Simulation summary

Crystal; Space group; Functional; Result
Ti8C5; R-3m; r2SCAN meta-GGA; "electronic density of states at the Fermi level N(E_F) 0.51 per eV per atom; band value of the electronic specific heat coefficient 15.7 mJ/(mol K²)"
La5AlGe2; I4/mcm; r2SCAN meta-GGA; "electronic density of states at the Fermi level N(E_F) 0.88 per eV per atom; band value of the electronic specific heat coefficient 16.48 mJ/(mol K²)"
Sr3CaZn2; P4mm; r2SCAN meta-GGA; "electronic density of states at the Fermi level N(E_F) 0.50 per eV per atom; band value of the electronic specific heat coefficient 7.08 mJ/(mol K²)"
Sr5Ca7; Pmm2; r2SCAN meta-GGA; "electronic density of states at the Fermi level N(E_F) 0.39 per eV per atom; band value of the electronic specific heat coefficient 11.0 mJ/(mol K²)"
Ba2Mg3Zn2; C2/m; r2SCAN meta-GGA; "electronic density of states at the Fermi level N(E_F) 0.65 per eV per atom; band value of the electronic specific heat coefficient 10.71 mJ/(mol K²)"
CaLaC; C2/m; r2SCAN meta-GGA; "electronic density of states at the Fermi level N(E_F) 0.64 per eV per atom; band value of the electronic specific heat coefficient 4.53 mJ/(mol K²)"
Ba3Sr2Pt2; C2/m; r2SCAN meta-GGA; "electronic density of states at the Fermi level N(E_F) 0.44 per eV per atom; band value of the electronic specific heat coefficient 7.28 mJ/(mol K²)"
Sr2Ni2Ge; R-3m; r²SCAN+rVV10; electronic density of states at the Fermi level N(E_F) 0.60 per eV per atom
KCeB12; Fm-3m; r2SCAN meta-GGA; "electronic density of states at the Fermi level N(E_F) 0.10 per eV per atom; band value of the electronic specific heat coefficient 3.2 mJ/(mol K²)"
Ba7LaRh3; R3m; r²SCAN+rVV10; "electronic density of states at the Fermi level N(E_F) 0.54 per eV per atom; band value of the electronic specific heat coefficient 13.9 mJ/(mol K²)"
Ba6Pd2Ge; Fmmm; r²SCAN+rVV10; "electronic density of states at the Fermi level N(E_F) 0.34 per eV per atom; band value of the electronic specific heat coefficient 7.29 mJ/(mol K²)"
Sr2IrC; I-42d; r2SCAN meta-GGA; "electronic density of states at the Fermi level N(E_F) 0.32 per eV per atom; band value of the electronic specific heat coefficient 3.00 mJ/(mol K²)"
Ba2Sr6Ca; C2/m; r2SCAN meta-GGA; "electronic density of states at the Fermi level N(E_F) 0.32 per eV per atom; band value of the electronic specific heat coefficient 6.84 mJ/(mol K²)"
BaSrAu; I4mm; r²SCAN+rVV10; "electronic density of states at the Fermi level N(E_F) 0.72 per eV per atom; band value of the electronic specific heat coefficient 5.10 mJ/(mol K²)"
La4YIn; P21/m; r2SCAN meta-GGA; "electronic density of states at the Fermi level N(E_F) 1.10 per eV per atom; band value of the electronic specific heat coefficient 15.54 mJ/(mol K²)"
Sr8AgN2; C2/m; r²SCAN+rVV10; "electronic density of states at the Fermi level N(E_F) 0.47 per eV per atom; band value of the electronic specific heat coefficient 12.1 mJ/(mol K²)"
NaBaH; P4/nmm; r²SCAN+rVV10; "electronic density of states at the Fermi level N(E_F) 0.24 per eV per atom; band value of the electronic specific heat coefficient 1.71 mJ/(mol K²)"
Sr6Au2Ga; Fmmm; r²SCAN+rVV10; "electronic density of states at the Fermi level N(E_F) 0.54 per eV per atom; band value of the electronic specific heat coefficient 11.34 mJ/(mol K²)"
Y3Fe2CoNi6; R-3m; r2SCAN meta-GGA; "electronic density of states at the Fermi level N(E_F) 0.58 per eV per atom; band value of the electronic specific heat coefficient 16.3 mJ/(mol K²)"
BaSr2Zn2; C2/c; r2SCAN meta-GGA; "electronic density of states at the Fermi level N(E_F) 0.64 per eV per atom; band value of the electronic specific heat coefficient 7.50 mJ/(mol K²)"
Ba8Rh2Pd; C2/m; r2SCAN meta-GGA; "electronic density of states at the Fermi level N(E_F) 0.65 per eV per atom; band value of the electronic specific heat coefficient 16.8 mJ/(mol K²)"
Sr4Zn3; R-3m; r2SCAN meta-GGA; "electronic density of states at the Fermi level N(E_F) 0.62 per eV per atom; band value of the electronic specific heat coefficient 10.29 mJ/(mol K²)"
Ba4PtP; P2/m; r²SCAN+rVV10; "electronic density of states at the Fermi level N(E_F) 0.44 per eV per atom; band value of the electronic specific heat coefficient 6.24 mJ/(mol K²)"
Ca6Ga2Ge; Immm; r2SCAN meta-GGA; "electronic density of states at the Fermi level N(E_F) 0.39 per eV per atom; band value of the electronic specific heat coefficient 8.28 mJ/(mol K²)"
TiMoNi14; P4/mmm; r2SCAN meta-GGA; "electronic density of states at the Fermi level N(E_F) 0.84 per eV per atom; band value of the electronic specific heat coefficient 31.7 mJ/(mol K²)"
Ba8NiIn2; C2/m; r2SCAN meta-GGA; "electronic density of states at the Fermi level N(E_F) 0.80 per eV per atom; band value of the electronic specific heat coefficient 20.7 mJ/(mol K²)"
Y8PtAu2; C2/m; r2SCAN meta-GGA; "electronic density of states at the Fermi level N(E_F) 0.64 per eV per atom; band value of the electronic specific heat coefficient 16.6 mJ/(mol K²)"
PuPO; Cmcm; r2SCAN meta-GGA; "electronic density of states at the Fermi level N(E_F) 0.73 per eV per atom; band value of the electronic specific heat coefficient 5.19 mJ/(mol K²)"
Ba5AgGa2; I4/mcm; r2SCAN meta-GGA; "electronic density of states at the Fermi level N(E_F) 0.83 per eV per atom; band value of the electronic specific heat coefficient 15.68 mJ/(mol K²)"
Sr6As3O; Cmc21; r²SCAN+rVV10; "electronic density of states at the Fermi level N(E_F) 0.23 per eV per atom; band value of the electronic specific heat coefficient 5.3 mJ/(mol K²)"
Ca4AgZn; P4/mmm; r2SCAN meta-GGA; "electronic density of states at the Fermi level N(E_F) 0.58 per eV per atom; band value of the electronic specific heat coefficient 8.16 mJ/(mol K²)"
KLaRhO3; C2/m; r2SCAN meta-GGA; "electronic density of states at the Fermi level N(E_F) 0.15 per eV per atom; band value of the electronic specific heat coefficient 2.16 mJ/(mol K²)"